{"compound": "Hf5IrGa2", "space_group": "I4/mmm", "method": "DFT (PBEsol)", "formation energy [eV per atom]": -0.40}
{"compound": "In4SnC2S", "space_group": "P-6m2", "method": "PET-MAD-S 1.6 (machine-learned potential)", "formation energy [eV per atom]": 0.46}